Simulation summary

Compound  Theory  Energy from the start [eV]
Si: silicon with 1 As, 1 F and 2 H added, and 2 Si removed, structure 04bc96  Ours   (PBEsol)  -1.07